Calculated properties

Within GAM, neutral H in an interstitial position (H_i) in cubic Cu3TiS4 (P-43m) (32-atom simulation cell, with respect to the elemental phases) (remark: doubtful: it includes the strain energy of another functional's geometry) is found to have an E_f of 0.02 eV.